At the r2SCAN level, molybdenum arsenide (MoAs2) [C2/m, no. 12] shows a minimum distance between any two atoms of 2.439 Å.
At the SCAN level, a sheet of SnGeCr2Te6 shows a net magnetic moment μ of 0.60 μB/atom.
According to PBE, the (100) surface of PdNiGe2 [Pmn21] (14.3 Å film) has a DOS near EF (about ±0.2 eV) of 0.423 states/eV per atom.
According to PBE, a (100)-oriented surface of cobalt phosphide (CoP2) [P2_1/c, no. 14] (10.1 Å thick film) has an electron affinity (EA) of 5.08 eV.
According to LDA, Si3Ge2C3 [Fmm2, no. 42] has a formation energy of 0.31 eV per atom.
According to PBE+D3(BJ), a sheet of WReS4 [Cm] (1 layer) has a cleavage energy of 0.58 J/m².
At the LDA level, germanium substituting for indium in 3R-AgInO2 (substitution level 1/7) (remark: doubtful: it includes the strain energy of another functional's geometry) shows an energy of substitution of -0.12 eV.
According to PET-OMat-S (machine-learned potential), neutral antisite aluminum on the nitrogen sublattice (next to 6 Al) in gallium aluminum nitride (GaAl2N3) [P-3m1, no. 164] (pure-element reservoirs, 24-atom supercell) has a formation enthalpy of 13.38 eV.
At the PBEsol level, a neutral aluminum vacancy (6-fold site) in indium gallium aluminum oxide (InGaAl2O6) [Cm, no. 8] (30 atoms/cell) shows a total spin moment ms of the cell of 3 μ_B and a largest atomic spin magnetic moment of 0.513 μ_B.
At the AM05 level, a neutral oxygen vacancy (next to 1 Ge and 1 Zr) in Zr2GeSiO8 [P-4m2, no. 115] (24 atoms/cell) shows a computed widest gap in the density of states around EF of 3.806 eV and a computed HOMO-LUMO gap of 3.806 eV.
According to PBEsol, tantalum niobium carbide (Ta2Nb2C3) [R3m, no. 160] has a unit-cell parameter a of 3.111 Å, a c lattice constant of 30.48 Å, a ρ of 11.38 g/cc, an average nearest-neighbor distance ⟨dNN⟩ of 2.183 Å and a minimum distance between any two atoms of 2.137 Å.
According to HSE06@PBE, the (010) surface of gamma-Y2Si2O7 [P21/c] (16.2 Å film) has a computed direct gap Eg,dir of 5.967 eV.
At the r2SCAN level, CsGaS2-mC16 (remark: doubtful) shows a me* of 0.33 m_e.
At the PBE level, a (11-20)-oriented surface of Si2CGe [P3m1, no. 156] (6.8 Å thick film) shows an ionization potential (IP) of 4.57 eV.
According to r2SCAN, phosphorus substituting for carbon in Si3C [P3m1, no. 156] (substitution level 1/9) has a DOS near EF (about ±0.4 eV) of 0.203 states/eV per atom.
According to MACE-MPA-0+D3(BJ) (machine-learned potential), ordered GaP0.8As0.2 [Cm, no. 8] has a lowest zone-center optical phonon frequency (negative if imaginary) of 76.56 1/cm.
At the r2SCAN level, a neutral N vacancy (site 6 of 6) in GaAlB4N6 [Cm] (36-atom cell, from the pure elements) shows a formation enthalpy of 5.28 eV.
According to PBEsol, lanthanum substituting for barium in BaSrTiSnO6 [F-43m, no. 216] (substitution level 1/4) (remark: doubtful: it includes the strain energy of another functional's geometry) has an energy of substitution of -0.47 eV.
According to PBEsol, a neutral nitrogen vacancy (site 4 of 8) in indium gallium aluminum nitride (InGaAl6N8) [Pm, no. 6] (32 atoms/cell) (remark: doubtful) has a total spin moment ms of the cell of 0.487 μ_B and a largest atomic spin magnetic moment of 0.051 μ_B.
According to BLYP, a (11-20)-oriented surface of lithium cadmium phosphide (Li4CdP2) [R-3m, no. 166] (6.6 Å thick film) has a computed direct gap Eg,dir of 0.940 eV.
According to PBEsol, Al2GaBNP3 [Amm2] has a ρ of 3.227 g/cc, an average nearest-neighbor distance ⟨dNN⟩ of 1.962 Å, a unit-cell parameter a of 3.476 Å, a length of lattice vector b of 7.090 Å, a c lattice constant of 10.08 Å and a mean shortest distance from Ga to any other atom of 2.061 Å.
According to AM05, a neutral cadmium vacancy (next to 1 Se and 3 Te) in ordered CdSe0.5Te0.5 [R3m, no. 160] (28 atoms/cell) (remark: doubtful: the moment doesn't fit the electron count, so bands are partly filled on this k-mesh) has a computed widest gap in the density of states around EF of 0.310 eV and a computed HOMO-LUMO gap of 0.000 eV.
According to BLYP, Ta2NbSi6 [C222] (remark: doubtful: it includes the strain energy of another functional's geometry) has a TaSi2–NbSi2 mixing energy (P6222 endmembers as reference) of -1.187 meV per atom.
According to PBEsol, Ti substituting for Mo in β-MoGe2 [I4/mmm] (under +1% of biaxial strain in the (001) plane, 1 in 9) has a DOS near EF (about ±0.4 eV) of 0.312 states/eV per atom.